Computed values

r2SCAN run on CsNbTeO6 (No. 149), (0001) surface (remark: may be polar) finished: surface formation energy = 0.79 J m⁻²
r2SCAN run on HfO2 (No. 61), (0 1 1) surface finished: surface formation energy = 1.51 J m⁻²
r2SCAN run on CuScS2 (No. 156), (01-11) surface (remark: may be polar) finished: surface formation energy = 0.55 J m⁻²
r2SCAN run on B23C18N23 (No. 187), (0001) surface finished: surface formation energy = 0.05 J m⁻²
r2SCAN run on YF3 (No. 165), (10-11) surface finished: surface formation energy = 0.83 J m⁻²
r2SCAN run on BaMg2Bi2 (P-3m1), (01-11) surface finished: surface formation energy = 0.36 J m⁻²
r2SCAN run on Zr3PS4 (No. 194), (0001) surface finished: surface formation energy = 0.04 J m⁻²
r2SCAN run on Cs2GaAlSe4 (No. 15), (1 0 -1) surface finished: surface formation energy = 0.31 J m⁻²
r2SCAN+rVV10 run on Na3Ba4AgTe4F4 (P-42m), (102) surface finished: surface formation energy = 0.56 J m⁻²
r2SCAN+rVV10 run on TlLaMgTeO6 (No. 129), (0 0 1) surface finished: surface formation energy = 0.87 J m⁻²
r2SCAN run on Np4Zr5C5N4 (No. 139), (0 0 1) surface finished: surface formation energy = 1.45 J m⁻²
r2SCAN+rVV10 run on LuCdAsSe (No. 156), (11-20) surface finished: surface formation energy = 0.87 J m⁻²
r2SCAN run on PdRhO4 (No. 10), (2 0 -1) surface finished: surface formation energy = 1.47 J m⁻²
r2SCAN run on TbCu4Cd (No. 216), (1 0 0) surface finished: surface formation energy = 1.56 J m⁻²
r2SCAN run on TiO (No. 189), (10-11) surface finished: surface formation energy = 1.73 J m⁻²
r2SCAN run on Ac3O3(BO3) (Cmc21), (010) surface finished: surface formation energy = 0.67 J m⁻²
r2SCAN+rVV10 run on Mg2Sn3Se8 (No. 198), (1 0 0) surface finished: surface formation energy = 0.31 J m⁻²
r2SCAN run on BaHf2S4 (No. 11), (1 0 1) surface finished: surface formation energy = 0.60 J m⁻²
r2SCAN+rVV10 run on SrSb3S3Br5 (P1), (10-2) surface finished: surface formation energy = 0.26 J m⁻²
r2SCAN run on Mg9Zn2GaSe12 (No. 8), (0 1 0) surface finished: surface formation energy = 0.48 J m⁻²
r2SCAN run on La8RuTa7O31N (P1), (100) surface finished: surface formation energy = 1.10 J m⁻²
r2SCAN run on MgNi8In3N2 (No. 10), (1 0 0) surface, NM calculation finished: surface formation energy = 1.34 J m⁻²
r2SCAN run on Ti2RuCu2 (No. 139), (1 1 0) surface finished: surface formation energy = 1.99 J m⁻²
r2SCAN+rVV10 run on NaLi3Cd2In4S10 (No. 4), (1 0 -1) surface finished: surface formation energy = 0.55 J m⁻²
r2SCAN+rVV10 run on CuBS2 (P21/c), (001) surface finished: surface formation energy = 0.23 J m⁻²
r2SCAN run on SrTa4O11 (No. 182), (11-20) surface finished: surface formation energy = 1.17 J m⁻²
r2SCAN run on RbBaCuSnSe4 (I-4), (110) surface finished: surface formation energy = 0.29 J m⁻²
r2SCAN run on LaPd4B (No. 191), (10-10) surface finished: surface formation energy = 1.46 J m⁻²
r2SCAN run on Y5CSe4 (No. 87), (0 0 1) surface finished: surface formation energy = 0.58 J m⁻²
r2SCAN run on La2SiC (I-42d), (100) surface finished: surface formation energy = 0.85 J m⁻²
r2SCAN run on V3Ru (No. 225), (2 1 1) surface finished: surface formation energy = 3.23 J m⁻²
r2SCAN run on CaRhAl (Pnma), (112) surface finished: surface formation energy = 1.06 J m⁻²